{"formula": "reduced-density amorphous InGaZnO₄ (ρ = 5.53 g cm⁻³)", "case": "O atom (bonded to 2 In and 2 Zn at 2.02 to 2.32 Å), undefected host, quenched structure no. 7", "xc": "r²SCAN with semicore states", "remark": "such values missed their lab check; a learned potential made the glass", "electric quadrupole coupling constant C_Q of the O-17 nucleus [MHz]": -2.79}